Calculated properties

| crystal | symmetry | method | remark | energy of formation [eV/atom] |
|---|---|---|---|---|
| CaNaAsO4 | #82 | HSE06 | - | -2.11 |
| ordered BeGeP1.5Sb0.5 | #5 | HSE06 | - | -0.22 |
| Zn2PdTi | #59 | MACE-MPA-0 (machine-learned potential) | - | -0.39 |
| ZnBe3Se4 | #215 | WC | doubtful: it includes the strain energy of another functional's geometry | -0.76 |
| ordered TiS0.5SeTe0.5 | #156 | HSE06 | doubtful: it includes the strain energy of another functional's geometry | -1.21 |
| Zr3LaN4 | #221 | r2SCAN | - | -1.64 |
| GaGeSb | R-3m | r²SCAN+SOC | - | -0.06 |
| InAgAuPd | #119 | r²SCAN+rVV10 | - | -0.30 |
| Sn5GeS2Se2Te2 | #8 | HSE06 | - | -0.28 |
| CoBiS | Pmn21 | r2SCAN | - | -0.20 |
| TaAlSrBaO6 | #216 | r2SCAN | - | -3.37 |
| Ni6Lu2YCa3 | #65 | BEEF-vdW | doubtful: it includes the strain energy of another functional's geometry | -0.27 |
| TaGaO4 | #65 | RPA@r²SCAN | - | -2.63 |
| InLu2Sc6S3 | #12 | MACE-MPA-0 (machine-learned potential) | - | -0.98 |
| PdMo2Nb3 | #123 | HSE06 | doubtful: it includes the strain energy of another functional's geometry | -0.18 |
| GaTlNa2Se6 | #8 | PET-OMat-S (machine-learned potential) | - | -0.42 |
| CdGa4P4Se | R3m | PET-OMAD-S (machine-learned potential) | - | -0.40 |
| ordered Ga0.25Al0.75As0.25Sb0.75 | #38 | rev-vdW-DF2 | - | -0.23 |
| PbCdSr2Te4 | #10 | LDA | doubtful: it includes the strain energy of another functional's geometry | -0.94 |
| Pd4HfLu3 | #8 | r²SCAN+SOC | doubtful: it includes the strain energy of another functional's geometry | -0.88 |
| ordered MoGe0.25Sn0.75 | #187 | MACE-MPA-0 (machine-learned potential) | doubtful: it relaxed to a cell whose proportions differ from the given one's by over 8% | 0.23 |
| InAgAu2Cu | #156 | LDA | - | 0.06 |
| Au6VTa | #65 | HSE06 | - | -0.07 |
| TiLi2K2S4 | #21 | LDA | - | -1.56 |